Computed values

Within r2SCAN, a neutral vacant N site in hexagonal Ti$_4$SiN$_3$ (P6$_3$/mmc) (N-rich conditions) is found to have a formation energy of 2.99 eV.
A neutral Tl vacancy in Ho4Tl5 (P63/mcm) (Tl-rich) was studied in r2SCAN, where its formation energy equals 0.66 eV.
A neutral vacant Pr site in orthorhombic Pr$_3$Ir$_4$Si$_4$ (Immm) (Pr-rich conditions) was studied in r2SCAN, where its formation energy equals 4.28 eV.
Within r2SCAN, a neutral Al vacancy in GaAlSb2 (P-4m2) (Al-rich) is found to have a formation energy of 2.85 eV.
Within r2SCAN+rVV10, a neutral vacant Cd site in tetragonal MgCdZn$_2$Te$_4$ (I-42m) (Cd-rich conditions) is found to have a formation energy of 2.93 eV.
A neutral vacant Y site in orthorhombic Y$_2$NbCo$_2$ (Immm) (Y-rich conditions) was studied in r2SCAN, where its formation energy equals 3.26 eV.
Within r2SCAN, a neutral vacant Zr site in trigonal ZrSn$_2$O$_6$ (P-31m) (Zr-rich conditions) is found to have a formation energy of 17.89 eV.
Within r2SCAN, a neutral vacancy on the Pd sublattice in TbPd3Au2 (Cmmm) (Pd-rich limit) is found to have a formation energy of 1.18 eV.